First-principles data

Ca$_2$GaSbO$_6$ [I4/m] by r2SCAN meta-GGA => energy of formation -2.5 eV/atom
NaAuAl$_2$Se$_4$ [I-4] by DFT (PBEsol) => energy of formation -0.7 eV/atom
La$_2$Y$_3$LiS$_8$ [P1] by HSE06 hybrid DFT => energy of formation -2.2 eV/atom
LiYS$_2$ [I4$_1$/amd] by r2SCAN meta-GGA => energy of formation -2.1 eV/atom
TiZrSe4 [P-3m1] by rVV10 => energy of formation -1.2 eV/atom
TiPtPdZn [I-4m2] by BLYP => energy of formation -0.7 eV/atom
Mg$_2$ScWS$_6$ [R3] by r2SCAN meta-GGA => energy of formation -1.3 eV/atom
TiTaO$_4$ [I4$_1$md] by SevenNet-l3i5 (machine-learned potential) => energy of formation -2.9 eV/atom
SrCu$_2$SiS$_3$Se [P1] by r2SCAN meta-GGA => energy of formation -1.0 eV/atom
B3 magnesium selenide by PET-OMat-S (machine-learned potential) => energy of formation -1.3 eV/atom; vs experiment: MgSe (rocksalt, Fm-3m): formation enthalpy -272.3 kJ/mol (298 K)
Ga$_2$S$_2$Se [I4$_1$md] by DFT-LDA => energy of formation -0.7 eV/atom
CsBaCO3F [P-6m2] by DFT (PBEsol) => energy of formation -2.5 eV/atom
scheelite SrWO4 [I41/a] by optPBE-vdW => energy of formation -2.9 eV/atom; vs experiment: formation enthalpy -1639.7 kJ/mol (tetragonal, 298 K)
Ga2CO [R-3m] by r2SCAN meta-GGA => energy of formation -0.5 eV/atom
HfNi5Al4 [P4/mmm] by DFT (PBEsol) => energy of formation -0.6 eV/atom
TaWN [P4/nmm] by PET-OMAD-S (machine-learned potential) => energy of formation -0.9 eV/atom